TiC (space group Fm-3m, no. 225), V_Ti–Cl complex, Cl next to 5 Ti and 6 C, host C displaced off the lattice sites by r²SCAN → d_min(Cl-Ti) 2.34 Å, d_min(Cl-C) 2.59 Å, distance from Cl to the nearest ideal C lattice site (vacant) 0.00 Å, distance from Cl to the nearest Ti vacancy 2.2 Å